Calculated properties

With r2SCAN, we obtain for Mg2Rh3Si [R-3m] a volume per atom of 15.2 Å3/atom.

Calculations on the Co2NbGa(331) surface [Fm-3m] with r2SCAN yield a vacuum work function of 4.48 eV.

With spin-polarised G0W0@HSE06 (with r2SCAN+U's spin-orbit coupling added), we obtain for MnV2O5 [Cmcm] (start: HSE06) a QP band gap Eg (G0W0/HSE06, with SOC) of 4.25 eV, an exchange splitting of the conduction band minimum from G0W0 on top of HSE06 including spin-orbit coupling of 0.00 eV and an E(lowest empty d) − E_CBM (G₀W₀/HSE06 + SOC) of 0.00 eV.

In the lab, Mn3GaN (Pm-3m) shows an ordered moment of 2.34 μB (cubic, for Mn, 4.2 K). Calculations on Mn3GaN [Pm-3m] with r2SCAN yield a maximum magnetic moment on an individual atom of 3.14 μB, a volume magnetization μ0M of 0.64 T, a spin polarization ratio at the Fermi energy (absolute value) of 14 % and an energy gain of the FM state over the most stable alternative spin configuration of -108 meV per magnetic atom.

With r2SCAN, we obtain for KLiS [P4/nmm] a net magnetic moment μ of 0.00 μB/atom.

With r2SCAN, we obtain for chalcopyrite MgGeAs2 an elastic shear modulus of 29 GPa and a Young's modulus of 76 GPa.

With r2SCAN, we obtain for Cs2Li2GeO4 [Ibam] a formation energy from the elements of -1.93 eV per atom.

With diffusion Monte Carlo on cohesion (with LDA's fixed nodes, against r2SCAN), we obtain for As2S5 [P-1] a DMC correction to the cohesive energy of -0.07 eV per atom.

Calculations on Pd9Si2 [Pnma] with r2SCAN yield an elastic shear modulus of 39 GPa and a Young's modulus of 110 GPa.

With r2SCAN, we obtain for Mn3AlC [Pm-3m] an elastic shear modulus of 78 GPa and a Young's modulus of 192 GPa.

With r2SCAN, we obtain for BaSrAuN [R3m] an elastic shear modulus of 22 GPa and a Young's modulus of 56 GPa.

With r2SCAN+rVV10, we obtain for Cd4MnTe5 [I-4m2] a K0 of 43 GPa.